Calculated properties

| Formula | Symmetry | Theory | Calculated min. direct gap [eV] |
|---|---|---|---|
| YInGaN3 (yttrium indium gallium nitride) | C2/m, no. 12 | HSE06@PBE | 1.851 |